| Formula | Symmetry | Case | Theory | Average outward displacement of the defect's nearest neighbors [Å] | Maximum atomic displacement in the host lattice [Å] |
|---|---|---|---|---|---|
| Mg3Cd3SeTe5 | P3m1 | neutral missing tellurium atom (site 1 of 5), 36-atom cell | PBE | -0.446 | 1.107 |
| TiSe (titanium monoselenide) | Pnma | neutral titanium on the selenium site, 32-atom cell | PBEsol | 0.033 | 0.151 |
| Ga2Al2GeO8 | Cm | neutral Ga vacancy (4-fold site), 26-atom cell | PBEsol | 0.052 | 0.250 |
| Si4Ge3C | P-43m | neutral missing germanium atom, 32-atom cell | PBE | -0.422 | 0.474 |
| double perovskite strontium magnesium molybdate | I4/m | neutral magnesium on the molybdenum site, 40-atom cell | PBE | 0.075 | 0.142 |
| GaAl5P4Sb2 | P1 | neutral aluminum on the antimony site (next to 3 Al and 1 Ga), 24-atom cell | r²SCAN | -0.065 | 0.112 |
| fluorite-type nickel disilicide | - | neutral missing nickel atom, 24-atom cell | PBE | -0.084 | 0.157 |
| MoPt2Si3 | Pmc21 | neutral missing platinum atom (5-fold site), 24-atom cell | PBEsol | -0.097 | 0.198 |